Simulation summary

When P3YZn3 (R3m) is calculated with r²SCAN, the E_form is -0.75 eV atom⁻¹.

When Sr2AgAuGe2 (P-6m2) is calculated with r²SCAN, the E_form is -0.60 eV atom⁻¹.

When zirconium orthogermanate (P-42_1m) is calculated with PBE, the E_form is -2.39 eV atom⁻¹.

When Cd2HgS3 (P3m1) is calculated with r2SCAN+rVV10, the E_form is -0.47 eV atom⁻¹.

We ran r2SCAN+rVV10 on BaH2K5 (P-3m1) and found that its E_form is -0.13 eV atom⁻¹.

When CuNaTe (P4/nmm) is calculated with r²SCAN, the E_form is -0.58 eV atom⁻¹.

When AsLiMg3Si (Pmm2) is calculated with HSE06, the E_form is -0.48 eV atom⁻¹.

We ran r²SCAN on AgAs2NaS4 (P1) and found that its E_form is -0.41 eV atom⁻¹.

When potassium tetrabromogallate (I4_1/a) is calculated with r2SCAN+rVV10, the E_form is -1.33 eV atom⁻¹.

We ran PBE on MgSbAsO6 (P312) and found that its E_form is -1.59 eV atom⁻¹.

We ran r2SCAN+rVV10 on BrISc (P-1) and found that its E_form is -1.53 eV atom⁻¹.

We ran r²SCAN on cubic FeSbV and found that its E_form is -0.12 eV atom⁻¹.

We ran r2SCAN+rVV10 on BClHf (Cmcm) and found that its E_form is -1.33 eV atom⁻¹.

We ran r2SCANh on I6RbTl (Pmn2_1) and found that its E_form is -0.66 eV atom⁻¹.

When HgBeF2 (Fd-3m) is calculated with HSE06+D3, the E_form is -2.25 eV atom⁻¹.

We ran r2SCAN+rVV10 on BaHNSr (R3m) and found that its E_form is -0.76 eV atom⁻¹.

We ran r2SCAN+rVV10 on NaH (F-43m) and found that its E_form is -0.22 eV atom⁻¹. In the lab, NaH (Fm-3m) shows a formation enthalpy of -56.275 kJ/mol, or -0.29163 eV/atom (298.15 K).

We ran r²SCAN on CuKP (P-6m2) and found that its E_form is -0.33 eV atom⁻¹.

We ran r²SCAN on barium orthotellurate (C2/c) and found that its E_form is -2.50 eV atom⁻¹.

When Ba6F11Sb3Te2 (P3m1) is calculated with HSE06+D3, the E_form is -3.16 eV atom⁻¹.

When CuFeLa2O6 (Fm-3m) is calculated with r2SCAN+U, the E_form is -2.57 eV atom⁻¹.

We ran r²SCAN on La2Sb3Yb2 (I2_13) and found that its E_form is -1.27 eV atom⁻¹.

We ran r²SCAN on RbSeO2F (Pna21) (no spin) and found that its E_form is -1.66 eV atom⁻¹.

We ran r²SCAN on Heusler InPd2Y and found that its E_form is -0.87 eV atom⁻¹.

When LaY (P4/mmm) is calculated with r²SCAN, the E_form is 0.04 eV atom⁻¹.

When Ba2HgS4Zn (P2_1) is calculated with r²SCAN, the E_form is -1.51 eV atom⁻¹.

When Cs2SSeTe (P2_1) is calculated with r2SCAN+rVV10, the E_form is -1.04 eV atom⁻¹.

When NaPbSn (P-6m2) is calculated with r²SCAN, the E_form is -0.15 eV atom⁻¹.

We ran r2SCAN+rVV10 on SrCaPt2P2 (P-3m1) and found that its E_form is -1.23 eV atom⁻¹.

We ran r2SCAN+U+rVV10 on Br4MnRb2 (I4/mmm) and found that its E_form is -1.69 eV atom⁻¹.

When RbNbSeS2 (Cmc21) is calculated with r²SCAN, the E_form is -1.23 eV atom⁻¹.

We ran r2SCAN+rVV10 on K5CuAs2 (P63/mmc) and found that its E_form is -0.46 eV atom⁻¹.